Computed values

* amorphous In-Ga-Zn oxide (In:Ga:Zn = 5:1:3), In atom (neighbours O at 2.10, 2.10, 2.13, 2.22 and 2.23 Å; H at 2.02 Å; nearest metal Zn at 3.26 Å; 2.02 Å from the defect) at interstitial H (charge -1; as H on metal; nearest metals In at 2.0 Å, In at 2.0 Å, Zn at 2.4 Å, Zn at 2.8 Å and In at 3.6 Å): r²SCAN ΔSCF (remark: not checked against measurements; a learned potential made the glass; usually not the lowest form at this charge; without the cell's charged background, about 0.2 eV higher per unit of positive charge) ΔBE(In 3d) relative to the In mean in the defect-free film -0.36 eV